Compound & Case & Functional & Remark & Result \\
\hline
N on O's site with added H near the interface of amorphous Al2O3 on amorphous InGaZnO4 & 6.6 Å into the amorphous InGaZnO4 from interface 2 & HSE06 hybrid DFT & one site in one model; includes a wider rearrangement of the stack; an unsure charge correction; its depth differs with its charge; not checked against measurements & binding energy (positive if bound) relative to a free H atom (charge +2 before and after) 4.72 eV \\
a C dangling bond (backed by three Si) with added H near the interface of SiO2 on the polar faces of 4H-SiC (model 4) & 0.9 Å into the 4H-SiC from interface 2, the C face, (000-1), of 4H-SiC against SiO2 & HISS & one site in one model; a lower structure may be missing; the same calculation in HSE06 missed its lab check & binding energy (positive if bound) relative to a free H atom (charge 0 before and after) 4.44 eV; binding energy (positive if bound) relative to a free H atom (Fermi level at the VBM of 4H-SiC) 4.44 eV; binding energy (positive if bound) relative to a free H atom (Fermi level at mid-gap of 4H-SiC) 4.44 eV; binding energy (positive if bound) relative to a free H atom (Fermi level at the CBM of 4H-SiC) 2.95 eV \\
an N dangling bond (backed by two Si) with added H near the interface of Si3N4 on the polar faces of GaN & 3.3 Å into the amorphous Si3N4 from interface 1, the Ga face, (0001), of GaN against Si3N4 & HISS & one site in one model; the defect moves or rebonds away from this site; a lower structure may be missing; not checked against measurements & binding energy (positive if bound) relative to a free H atom (Fermi level at mid-gap of GaN) 3.88 eV; binding energy (positive if bound) relative to a free H atom (Fermi level at the CBM of GaN) 1.85 eV \\